Calculated properties

[PBE] SnSTe, freestanding sheet, isotropic in-plane strain of +0.5%: mean NN distance = 2.734 Å, thickness excluding van der Waals radii = 10.47 Å, shortest Sn nearest-neighbour distance = 2.611 Å, largest Sn–ligand distance in the first coordination shell = 2.956 Å
[PBEsol] AlCu (P4/mmm), on the lattice of CuNi: mean NN distance = 2.422 Å, average nearest-neighbor distance at the 12-coordinate Al site = 2.536 Å